Calculated properties

| Formula | Space group | Functional | Result |
|---|---|---|---|
| InV₃O₈ (indium vanadium oxide) | P1 | HSE06, on the structure from r²SCAN+U | high-frequency relative permittivity 4.96 |
| Na₂ZnSiO₄ | Pc | r²SCANh | high-frequency relative permittivity 2.56; lowest optical phonon frequency ω_opt(Γ) 101 cm-1; maximum zone-center phonon frequency with LO-TO splitting 1002 cm-1 |